First-principles data

a-HfO2 slab with 6.7 surface OH per nm², inhibitor layer of 1,2,4-triazole (bound by triazole + OH* → C2H2N3* + H2O), inhibitor coverage 0.8 nm⁻² (molecules), 1.19 nm² cell / r²SCAN+rVV10 (remark: one patch of a glass that a learned potential made) / highest occupied state of the slab referenced to the vacuum level -6.25 eV / lowest unoccupied level of the slab relative to vacuum -1.99 eV
fluorinated α-Al2O3(0001), with 15.3 bridging F per nm², after replacing 2.2 O per nm² by 2 F each, 1.37 nm² cell / HSE06//r²SCAN+rVV10 (remark: a rebuilt layer, which a real surface needn't reach) / E_VBM − E_vac of the slab -9.97 eV / LUMO energy of the slab with respect to the vacuum level -2.20 eV
fluorine-passivated Si(100)-2×1 surface with one fluorine atom on each dimer atom, etch step (*Ge)(*Si)(*SiF)SiF + HF(g) → (*Ge)(*SiF)SiF2 + *SiH (HF breaking the Si-Si back bond; Ge in place of one of the site's Si neighbours), supercell cross-section 1.18 nm² / r²SCAN+rVV10 (remark: its k-points omit Γ, so the gap may be too wide) / E_HOMO − E_vac of the slab before reaction -6.74 eV / energy of the lowest unoccupied state of the initial slab, referenced to vacuum -5.31 eV
single-silanol-terminated (101) surface of α-cristobalite SiO2 with a hydroxyl density of 4.9 nm⁻², etch step (*O)3SiH + HCl(g) → (*O)3SiCl + H2(g) (HCl replacing H), supercell cross-section 1.63 nm² / r²SCAN+rVV10 / E_HOMO − E_vac of the slab before reaction -8.08 eV / energy of the lowest unoccupied state of the initial slab, referenced to vacuum -1.38 eV / outward dipole moment of the cell at the TS relative to the unreacted surface -0.38 e Å
clean Si(001)-2×1, strained by +1.5% in its plane, neutral C atom on Si's site, slab area 2.44 nm² per cell / r²SCAN+rVV10 (remark: its k-points omit Γ, so the gap may be too wide) / highest occupied level of the slab (with C in the fourth atomic layer (between the dimer rows), relative to vacuum) -5.25 eV / lowest unoccupied level of the slab (with C in the fourth atomic layer (between the dimer rows), relative to vacuum) -4.88 eV / highest occupied level of the slab (with C in the fourth atomic layer (under a dimer row), relative to vacuum) -5.22 eV / lowest unoccupied level of the slab (with C in the fourth atomic layer (under a dimer row), relative to vacuum) -4.86 eV
a-TiO2 slab with 4.1 surface OH per nm², inhibitor layer of ethanol (bound by EtOH + OH* → C2H5O* + H2O), inhibitor coverage 0.7 nm⁻² (molecules), 1.46 nm² cell / r²SCAN+rVV10 (remark: one patch of a glass that a learned potential made; sensitive to the site) / highest occupied state of the slab referenced to the vacuum level -7.45 eV / lowest unoccupied level of the slab relative to vacuum -4.49 eV
clean Si(001)-2×1, strained by −3.0% in its plane, reaction Sb (adatom) + Si (top layer) → Sb (top layer) + Si (adatom) (incorporation of an adatom), slab area 2.22 nm² per cell / r²SCAN+rVV10 (remark: its k-points omit Γ, so the gap may be too wide) / highest occupied level of the slab (with Sb as an adatom, relative to vacuum) -5.21 eV / lowest unoccupied level of the slab (with Sb as an adatom, relative to vacuum) -4.50 eV / highest occupied level of the slab (with Sb in the top layer, and the Si atom that it displaced as an adatom nearby, relative to vacuum) -5.27 eV / lowest unoccupied level of the slab (with Sb in the top layer, and the Si atom that it displaced as an adatom nearby, relative to vacuum) -4.49 eV
Si0.5Ge0.5(100)-2×1 with one H per dimer atom, post-replacement of 6.5 H/nm² with F, 1.23 nm^2 surface supercell / HSE06//r²SCAN+rVV10 (remark: a rebuilt layer, which a real surface needn't reach; one random arrangement of the alloy; r2SCAN+rVV10 missed its lab check on level shifts) / E_VBM − E_vac of the slab -6.14 eV / LUMO energy of the slab with respect to the vacuum level -5.31 eV
monolayer MoS2, after replacing 0.7 S per nm² by 2 O each, 1.40 nm² cell / r²SCAN+rVV10 / E_VBM − E_vac of the slab -6.44 eV / LUMO energy of the slab with respect to the vacuum level -4.79 eV
bare GaP (110) surface, reaction Si (adatom) + Ga (top layer) → Si (top layer) + Ga (adatom) (incorporation of an adatom), slab area 1.25 nm² per cell / r²SCAN+rVV10 (remark: its k-points omit Γ, so the gap may be too wide) / highest occupied level of the slab (with Si as an adatom, relative to vacuum) -5.47 eV / lowest unoccupied level of the slab (with Si as an adatom, relative to vacuum) -4.24 eV / highest occupied level of the slab (with Si in the top layer, and the Ga atom that it displaced as an adatom nearby, relative to vacuum) -5.37 eV / lowest unoccupied level of the slab (with Si in the top layer, and the Ga atom that it displaced as an adatom nearby, relative to vacuum) -3.68 eV
non-crystalline HfOF2, 1.39 nm^2 surface supercell / HSE06-D3(BJ)//r²SCAN+rVV10 (remark: one site of one small amorphous model) / E_VBM − E_vac of the slab -9.80 eV / LUMO energy of the slab with respect to the vacuum level -3.26 eV
hydrogen-passivated Ge(100)-2×1 surface with one hydrogen atom on each dimer atom, etch step (*Ge)2(*GeH)GeH + HF(g) + H2O(g) → (*Ge)(*GeH)GeHF + *GeH + H2O(g) (HF breaking the Ge-Ge back bond, with H2O as the proton's relay), supercell cross-section 1.28 nm² / r²SCAN+rVV10 (remark: its k-points omit Γ, so the gap may be too wide) / E_HOMO − E_vac of the slab before reaction -4.93 eV / energy of the lowest unoccupied state of the initial slab, referenced to vacuum -3.54 eV / position of the slab's highest occupied electronic level after the step and loss of any gaseous product (vacuum level set to zero) -5.19 eV
a-Ta2O5 slab with 4.7 surface OH per nm², inhibitor layer of ethanol (bound by EtOH + OH* → C2H5O* + H2O), inhibitor coverage 0.8 nm⁻² (molecules), 1.27 nm² cell / r²SCAN+rVV10 (remark: one patch of a glass that a learned potential made; the slab has a lower form) / highest occupied state of the slab referenced to the vacuum level -6.62 eV / lowest unoccupied level of the slab relative to vacuum -2.85 eV
amorphous Si3N4 with 4.3 NH2 and 4.3 NH per nm², full inhibitor layer of 1-octanethiol (bound by OctSH + NH2* → C8H17S* + NH3), 1.16 nm² cell, 3.4 molecules per nm² / r²SCAN+rVV10 (remark: one patch of a glass that a learned potential made; the slab has a lower form; this layer may not form) / highest occupied state of the slab referenced to the vacuum level -5.06 eV / lowest unoccupied level of the slab relative to vacuum -1.25 eV
initially clean monoclinic ZrO2(-111) with 5.3 O per nm² each replaced by 2 Br, 1.33 nm^2 surface supercell / HSE06//r²SCAN+rVV10 (remark: a rebuilt layer, which a real surface needn't reach) / E_VBM − E_vac of the slab -8.04 eV / LUMO energy of the slab with respect to the vacuum level -4.46 eV
clean CaO(100) surface, 1.37 nm^2 surface supercell / r²SCAN+rVV10 / E_VBM − E_vac of the slab -4.25 eV / LUMO energy of the slab with respect to the vacuum level -0.92 eV
ScF3(100) surface at its five-coordinated site, 1.62 nm^2 surface supercell / HSE06-D3(BJ)//r²SCAN+rVV10 / E_VBM − E_vac of the slab -11.18 eV / LUMO energy of the slab with respect to the vacuum level -3.52 eV
OH-functionalized amorphous InGaZnO4 (6.9 groups/nm²), reaction O-H* + SiHCl3 → O-SiHCl2* + HCl (first ligand exchange), slab area 1.16 nm² per cell / r²SCAN+rVV10 (remark: one patch of a glass that a learned potential made) / E_HOMO − E_vac of the slab before the reaction step -5.86 eV / E_LUMO of the slab vs. vacuum (before the step) -3.99 eV / outward dipole moment of the cell at the transition state relative to the unreacted surface -0.40 e Å